Ti2Ru (Cmcm), (001) surface, 11.0 Å film by r2SCAN => average DOS within approximately ±0.2 eV of the Fermi level 1.011 states/eV per atom
Pb3Sn2SSe4 (I4/mmm), (100) slab, film 4.2 angstroms in thickness by LDA => ionization energy 4.93 eV
Nb2V3Al (R-3m), neutral Nb vacancy, 24-atom cell by vdW-DF2 => average DOS within approximately ±0.4 eV of the Fermi level 1.213 states/eV per atom
In3NAsSb (Cm) by PBEsol => mean atomic volume 25.4 Å³ per atom
CaPtAs (P-6m2), (11-20) surface, 6.3 Å film by HSE06 (remark: doubtful: it includes the strain energy of another functional's geometry) => γ_surf 1.12 J/m2
WMo4S8Se2 (Cm), point defect P_S (site 4 of 8), 1 of 24 replaced by rVV10 (remark: doubtful: it relaxed to a cell whose proportions differ from the given one's by over 8%) => substitution energy 1.62 eV
Ag2NiCr2Se6 (C2/m), neutral point defect Ag_Cr, 33 atoms/cell by r2SCAN+rVV10 => average DOS within approximately ±0.4 eV of the Fermi level 0.333 states/eV per atom, degree of spin polarisation around EF 0.95 %, M_tot per cell 2.65 μ_B, maximum spin magnetic moment on a single atom 2.984 μ_B
MgCd5ZnTe7 (R3m), point defect Se_Te (site 5 of 7), 1 of 21 replaced by LDA (remark: doubtful: it includes the strain energy of another functional's geometry) => substitution energy -0.43 eV
TaSSe (R3m), sheet, 1 layer by LDA (remark: doubtful) => work function 6.01 eV
Sn3TeSe3 (P21/m), (001) surface, 11.6 Å film by r2SCAN => avg. NN distance rNN 2.750 angstrom, film thickness t from the outermost nuclear positions 8.909 angstrom, minimum atomic pair distance r_min 2.684 angstrom
AgPd5Cd2 (I4/mmm) by r2SCAN => mean atomic volume 16.3 Å³ per atom
ZrSnO4 (I-4m2), (100) slab, film 4.0 angstroms in thickness by PBEsol => ionization energy 7.78 eV
CoNi3Cu4 (R3m), (11-20) slab, film 6.2 angstroms in thickness by PBEsol => magnetic moment per atom 0.40 Bohr magnetons per atom
hexagonal yttrium(III) oxide (P-3m1), (10-11) slab, film 16.6 angstroms in thickness by PBEsol => ionization energy 1.92 eV
La2RhNi8Al (Cmmm), neutral point defect V_La, 36 atoms/cell by r2SCAN => average displacement of first-nearest-neighbor atoms away from the defect site -0.078 angstrom, largest displacement of a host atom 0.278 angstrom
Y12In3Al (P4/mmm), neutral point defect In_Y (site 5 of 5), 32-atom supercell, elemental reference states by r2SCAN+D3(BJ) => energy of formation -0.83 eV